Simulation summary

At the DFT-r2SCAN level, ScCuIn2 (I4/mmm) shows a net magnetization of 0.00 μB/atom.
At the DFT-r2SCAN level, Cs4Au7Sn2 (R-3m) shows a net magnetization of 0.00 μB/atom.
According to DFT-r2SCAN, Nb3NiSi3 (C2/m) has a net magnetization of 0.00 μB/atom.
According to DFT-r2SCAN, Tb7MnBr12 (R-3) (remark: 4f moments left out) has a net magnetization of 0.00 μB/atom.
According to r²SCAN+rVV10, Cu2HgSnTeSe3 (Cm) has a net magnetization of 0.00 μB/atom.
At the DFT-r2SCAN level, NiPdSi2 (Pmc21) shows a net magnetization of 0.00 μB/atom.
At the DFT-r2SCAN level, AgBTe2 (I-42d) shows a net magnetization of 0.00 μB/atom.
According to DFT-r2SCAN, TiNi6Ga (P4/mmm) (remark: the magnetic order is undecided) has a net magnetization of 0.07 μB/atom.
At the DFT-r2SCAN level, NaNb2O4 (Imm2) (remark: the magnetic order is undecided) shows a net magnetization of 0.05 μB/atom.
According to DFT-r2SCAN, Cu2HgSiTe3S (Cm) has a net magnetization of 0.00 μB/atom.
At the r²SCANh level, Ag2MgSiS4 (Pc) shows a net magnetization of 0.00 μB/atom.
According to r²SCAN+rVV10, CaY2Ge4O12 (Cmme) has a net magnetization of 0.00 μB/atom.
At the DFT-r2SCAN level, Sc7Sn3N2 (I4/mmm) shows a net magnetization of 0.00 μB/atom.
According to DFT-r2SCAN, Ni2In3 (P-3m1) has a net magnetization of 0.00 μB/atom.
According to DFT-HSE06, gallium dichloride (Pnna) has a net magnetization of 0.00 μB/atom.
At the DFT-r2SCAN level, MnFe2Ge3 (Cmmm) shows a net magnetization of 0.00 μB/atom.